| Formula | Symmetry | Case | Theory | Remark | Substitution energy E_sub [eV] |
|---|---|---|---|---|---|
| LiAgIn2Te4 | I-4 | Cd substituting for Li, 1 in 4 | PBE+D3 | doubtful: it includes the strain energy of another functional's geometry | 1.83 |